Calculated properties

an adatom of N on free-standing monolayer 2H-MoS2 by HSE06 hybrid DFT (remark: the same atoms are lower as another defect; such sites, shapes and spins missed their lab check) -> N_↑ − N_↓ (q = +1) 0.0 μ_B, nearest-neighbor N–S distance in charge state +1 1.56 Å, height of the N atom above the outermost atomic plane (q = +1) 0.01 Å, QB(N) at q = +1 -1.35 e, N_↑ − N_↓ (q = 0) 1 μ_B, nearest-neighbor N–S distance in charge state 0 1.53 Å
isolated neutral He–Mo atom pair, lowest-energy electronic solution found, head-on encounter, energy as ECM by scalar-relativistic Hartree-Fock (remark: not checked against measurements) -> closest-approach distance at 1000 eV 0.263 Å, closest-approach distance at 3000 eV 0.1477 Å
hydroxylated monoclinic ZrO2(-111) with 4.5×10¹⁴ bridging OH/cm², after adsorbing 6.0×10¹⁴ HCl/cm², removal of one surface atom as H2O(g), 1.33 nm² supercell by rev-vdW-DF2//r2SCAN+rVV10 (remark: not checked against measurements; a rebuilt layer, which a real surface needn't reach; an upper bound) -> removal energy of the most easily removed site found, with surface species providing any ligands 1.04 eV
gas-phase dissociative ionization e⁻ + As(tBu)Cl2 → AsCl2 + tBu⁺ + 2 e⁻ by CCSD(T)//ωB97X-D3(BJ) (remark: not checked against measurements) -> thermochemical threshold Eth(0 K) 9.37 eV
reaction of [In(H2O)6]³⁺ with CH3S⁻ in water to give [In(CH3S)(H2O)5]²⁺ and H2O, ligand, in any protonation state: methanethiolate by r2SCAN-D4/SMD//B3LYP-D4 with 12 explicit outer waters (remark: the same calculation in ωB97M-V/SMD missed its lab check; the method's mean absolute error on like measurements is 1.9 log units; a structure keeps a stray imaginary mode) -> log K for binding at 25 °C 11.3
O vacancy near the interface of HfO2/SiO2 on Si(110), 0.6 Å into the amorphous SiO2 from interface 2, the first interface of SiO2 with HfO2, at a site bonded to 2 Hf + 1 Si, Fermi level at the VBM of Si, against O2 molecules by HISS (remark: one site in one model; not converged with the cell's size; not checked against measurements) -> E_form(q = +2) 3.79 eV, E_form(q = +1) 5.39 eV
decomposition of adsorbed RhCl to Rh and Cl adatoms on Rh(211) precovered with 23.4 × 10¹⁴ Si atoms/cm², supercell area of 1.07 nm² by RPBE//rev-vdW-DF2 (remark: the surface itself rearranges; the layer rearranges into a lower form than its reference; an adsorbed state may be short-lived; the layer has a lower arrangement that the search missed; only an estimate, as no saddle converged; a reactant or product has no intact minimum; the top lies below the separated reactants or products) -> reverse Ea relative to isolated adsorbed products -0.15 eV
gas-phase reaction Hf(tBu)(OMe)3 → Hf(OMe)3 + tBu by a collision-limit estimate on ωB97M-V//PBE0-D3(BJ) (remark: not checked against measurements) -> upper-bound log10 k(p→∞) at 200 °C, with k in s⁻¹ -8.7, upper-bound log10 k(p→∞) at 300 °C, with k in s⁻¹ -3.4, upper-bound log10 k(p→∞) at 400 °C, with k in s⁻¹ 0.3
elementary step HCOOH* → COOH* + H* on O-covered Mo(110) with 6.2 preadsorbed O atoms per nm², supercell area of 1.12 nm² by rev-vdW-DF2 (remark: this method missed its lab check on clean surfaces' barriers; the barrier may be too high, as the path starts above the reactants' lowest state; the layer rearranges into a higher form than its reference, and a lower one may exist) -> reverse Ea relative to isolated adsorbed products 0.85 eV, transition-state energy relative to that on the clean surface, both referenced to the gas phase 0.43 eV
amorphous Si4O5N2, one N2 molecule, at one cell's lowest site, centred 3.17 Å from the nearest atom of the undisturbed glass, closest contact N to O 3.05 Å by PBE0-D3(BJ) on r2SCAN+rVV10 geometries (remark: not checked against measurements; a learned potential made the glass) -> gas insertion energy E_ins (w.r.t. the free gas, negative for binding) -0.29 eV
zinc-blende InP (#216), Ge on the In site (Ge_In), q = +1, defect density 1×10²⁰ cm⁻³, RTA at 300 K, without phonon-carrier scattering by PBEsol (partly with r2SCAN force constants) + T-matrix and Boltzmann transport (remark: the same calculation in r2SCAN missed its lab check on dopants that give free carriers; the defect's scattering is probably a little low) -> phonon frequency at 50% thermal conductivity accumulation 1.2 THz, phonon MFP at 50% thermal conductivity accumulation 580 nm
clean InAs(110) slab, surface In atom (bonded to 3 As; 0.7 Å below the surface's top heavy atom; one of 6 alike) by r2SCAN ΔSCF on r2SCAN+rVV10 geometries -> EB(In 3d5/2) − EB(substrate In 3d5/2) 0.30 eV, initial-state contribution to the In 3d5/2 core-level shift relative to the substrate peak 0.17 eV, ΔBE_final(In 3d5/2) vs. substrate peak 0.13 eV
amorphous In-Zn oxide (In:Zn = 1:1), Zn atom (bonded to 4 O; 3.13 Å from the defect) at an O vacancy (charge 0; the missing O was bonded to 4 In; nearest metals In at 1.7 Å, In at 2.2 Å, In at 2.3 Å, In at 2.6 Å and Zn at 3.1 Å) by r2SCAN meta-GGA (remark: such values missed their lab check; a learned potential made the glass; includes a lasting rearrangement of the glass) -> ⁶⁷Zn quadrupolar coupling constant C_Q 15.8 MHz, electric-field-gradient (EFG) asymmetry η 0.16
Ga on As's site near the interface of pseudomorphic Al0.25Ga0.75As on GaAs(001), d_int = 4.9 Å in Al0.25Ga0.75As (interface #1), 1NN shell: 1 Al, 3 Ga by HSE06 hybrid DFT (remark: one site in one model; this method missed its lab check) -> ε(+1/0) − E_VBM, GaAs 0.00 eV, conduction band minimum of GaAs minus the (+1/0) charge transition level 1.24 eV, ε(+1/0) − E_VBM, Al0.25Ga0.75As 0.14 eV, conduction band minimum of Al0.25Ga0.75As minus the (+1/0) charge transition level 1.43 eV, ε(0/-1) − E_VBM, GaAs 0.38 eV, conduction band minimum of GaAs minus the (0/-1) charge transition level 0.86 eV
gaseous AlF3(SMe2), name: (dimethyl sulfide)trifluoroaluminium by binary-encounter-Bethe (BEB) theory on Hartree-Fock orbitals with an ωB97M-V threshold (remark: not checked against measurements) -> maximum total electron-impact ionization cross section 12.8 Å², electron impact energy at maximum σ_ion 92 eV
clean (110) facet of W, reaction Zr(NMe2)4 → Zr(NMe2)3* + NMe2* (Zr(NMe2)4 = tetrakis(dimethylamido)zirconium), surface cell area 1.13 nm² by RPBE//r2SCAN+rVV10 (remark: r2SCAN+rVV10 missed its lab check on barriers; a higher saddle may lie on the way; crowded by its periodic images) -> activation energy Ea referenced to the adsorbed state 0.31 eV, ETS − E(separated reactants) 0.00 eV